Formula  Space group  Case  lab value  Theory  Computed band gap E_g [eV]
trigonal GaInP2 (gallium indium phosphide)  P3m1  -  Ga0.5In0.5P (alloy, F-43m): band gap = 1.98 eV  r²SCAN  1.12
hexagonal HfSiC2  P63mc  (0001) in-plane biaxial strain of -2.25%  -  HSE06@PBE  1.33
zinc-blende SiGe  -  -  Si0.5Ge0.5 (alloy, amorphous): optical gap = 1.45 eV (film, hydrogenated a-Si,Ge:H, about 50 at.% Ge, glow discharge, Tauc plot)  HSE06  1.15
B2 nickel monoaluminide  -  uniaxially strained by +1% along [110]  unstrained NiAl (CsCl structure, Pm-3m): band gap = 0 eV (metallic, no gap)  WC  0.00
trigonal ScInAl2O6 (scandium indium aluminum oxide)  P-3m1  under uniaxial strain of +2% in the [11-20] direction, other dimensions fixed  -  GGA-PBE  2.81
hexagonal TiReTe4 (titanium rhenium telluride)  P-6m2  at 2 gigapascals  -  rev-vdW-DF2  0.00
orthorhombic Na2CuO2 (sodium copper oxide)  Immm  -  -  GGA-PBEsol  0.00
rock-salt boron nitride  -  -  BN (hexagonal, P63/mmc): band gap = 6.4 eV (approximate)  LDA (VWN)  1.12